DFT results

Task: estimate the PBE result for FeS2 (Pnnm) (using the FeSe2 cell parameters) (remark: doubtful).
Answer: average nearest-neighbor distance 2.377 Å and mean bond length between the S site and its 4 nearest neighbours 2.423 Å